Computed values

[rVV10] triclinic MnI₄ [P1̄, triclinic]: a = 6.899 angstrom, unit-cell parameter b = 7.469 angstrom, c-axis lattice parameter = 7.474 angstrom
[HSE06] orthorhombic Sr₄Ba₃O₇ [Immm, orthorhombic], selenium atom occupying an oxygen lattice site (SeO) (site 4 of 4), 1 in 14: a = 3.807 angstrom, unit-cell parameter b = 5.416 angstrom, c-axis lattice parameter = 27.15 angstrom, mean dopant–neighbour distance over the 6 closest atoms = 2.987 angstrom, per-atom volume change ΔV/V0 = 5.832 %
[r2SCAN] cubic InNi₄Pd [F4̄3m, cubic], tin atom occupying an indium lattice site (SnIn), 1 in 4: a = 6.714 angstrom, mean dopant–neighbour distance over the 16 closest atoms = 2.812 angstrom, per-atom volume change ΔV/V0 = -0.021 %
[r2SCAN] hexagonal IrCaO₃ [P6₃22, hexagonal], platinum atom occupying an iridium lattice site (PtIr), 1 in 6: a = 5.486 angstrom, c-axis lattice parameter = 5.200 angstrom, mean dopant–neighbour distance over the 6 closest atoms = 2.039 angstrom, per-atom volume change ΔV/V0 = 0.370 %
[r2SCAN] B2 AlPd [Pm3̄m, cubic]: a = 3.051 angstrom; vs measured: a = 3.049 Å (CsCl type, phase stable above 1128 K)
[PBEsol] monoclinic NiPdCo₄Fe₆ [P2/m, monoclinic]: a = 6.134 angstrom, unit-cell parameter b = 3.035 angstrom, c-axis lattice parameter = 7.748 angstrom
[r2SCAN] Ca2Ir3AuGe4 [P-4m2]: a = 4.240 angstrom, c-axis lattice parameter = 10.29 angstrom
[r2SCAN] stannite HgCu₂GeS₄, silver atom occupying a mercury lattice site (AgHg), 1 in 4: a = 5.494 angstrom, c-axis lattice parameter = 10.47 angstrom, mean dopant–neighbour distance over the 4 closest atoms = 2.515 angstrom, per-atom volume change ΔV/V0 = -0.694 %
[r²SCAN+D3(BJ)] triclinic Re₃Ta₃S₁₁Cl [P1, triclinic], middle pair: a = 7.875 angstrom, unit-cell parameter b = 9.245 angstrom, c-axis lattice parameter = 10.35 angstrom, shortest Cl–Cl distance = 3.874 angstrom
[HSE06] rhombohedral LaRb₃Cl₆ [R3̄, rhombohedral], sulfur atom occupying a chlorine lattice site (SCl), 1 in 18: a = 8.261 angstrom, c-axis lattice parameter = 20.00 angstrom, ⟨dNN⟩ at the dopant site = 2.884 angstrom, per-atom volume change ΔV/V0 = 0.633 %
[r2SCAN] hexagonal Pt₂SrGe [P6₃/mmc, hexagonal]: a = 4.355 angstrom, c-axis lattice parameter = 10.67 angstrom, calculated density = 10.44 g cm⁻³, ⟨dNN⟩ = 2.729 angstrom, shortest nearest-neighbor distance = 2.571 angstrom
[r2SCAN] tetragonal SnZn₂GeP₄ [I4̄, tetragonal], indium atom occupying a zinc lattice site (InZn) (site 2 of 2), 1 in 10: a = 5.581 angstrom, c-axis lattice parameter = 11.11 angstrom, mean dopant–neighbour distance over the 4 closest atoms = 2.550 angstrom, per-atom volume change ΔV/V0 = 1.911 %
[PBEsol] Fe2Se3 [R-3c]: a = 6.105 angstrom, c-axis lattice parameter = 14.47 angstrom, calculated density = 7.437 g cm⁻³, ⟨dNN⟩ = 2.345 angstrom, average distance between Se and its 4 nearest neighbours = 2.353 angstrom
[r²SCAN+D3(BJ)] β-InSe, cadmium atom occupying an indium lattice site (CdIn), 1 in 16: a = 4.043 angstrom, c-axis lattice parameter = 16.72 angstrom, mean dopant–neighbour distance over the 4 closest atoms = 2.669 angstrom, per-atom volume change ΔV/V0 = -0.749 %
[HSE06] monoclinic Ca₂Ge₃O₈ [C2/m, monoclinic]: a = 11.14 angstrom, unit-cell parameter b = 5.874 angstrom, c-axis lattice parameter = 4.917 angstrom, calculated density = 4.683 g cm⁻³, ⟨dNN⟩ = 1.934 angstrom, interaxial angle β in the conventional cell = 110.1 °
[HSE06] orthorhombic Sn₂Zn₃O₇ [Cmc2₁, orthorhombic], magnesium atom occupying a zinc lattice site (MgZn) (site 2 of 2), 1 in 12: a = 18.69 angstrom, unit-cell parameter b = 5.324 angstrom, c-axis lattice parameter = 5.330 angstrom, mean dopant–neighbour distance over the 4 closest atoms = 2.037 angstrom, per-atom volume change ΔV/V0 = -0.322 %